First-principles data

| crystal | theory | remark | κ_lat at T = 300 K [W/(m K)] |
|---|---|---|---|
| amorphous Ti56Ni32Fe12 | r²SCAN | a learned potential made the glass; this method failed its lab check | 0.90 |
| a-Fe–Co–Al–B (59 at.% Fe, 23 at.% Co, 6 at.% Al and 12 at.% B) | r²SCAN | a learned potential made the glass; this method failed its lab check | 0.95 |
| a-Co–Zr–B (69 at.% Co, 7 at.% Zr and 24 at.% B) | r²SCAN | a learned potential made the glass; this method failed its lab check | 0.84 |
| a-Fe–Co–P (72 at.% Fe, 17 at.% Co and 11 at.% P) | r²SCAN | a learned potential made the glass; some cells are partly ordered; this method failed its lab check | 0.94 |
| a-Co–Ta–Si–P (73 at.% Co, 12 at.% Ta, 9 at.% Si and 6 at.% P) | r²SCAN | a learned potential made the glass; some cells are partly ordered; this method failed its lab check | 0.71 |
| amorphous Co42Fe23B21Si14 | r²SCAN | a learned potential made the glass; this method failed its lab check | 0.86 |
| a-Fe–Co–B (67 at.% Fe, 12 at.% Co and 21 at.% B) | r²SCAN | a learned potential made the glass; this method failed its lab check | 0.93 |
| a-Fe–B–P (73 at.% Fe, 8 at.% B and 19 at.% P) | r²SCAN | a learned potential made the glass; this method failed its lab check | 0.84 |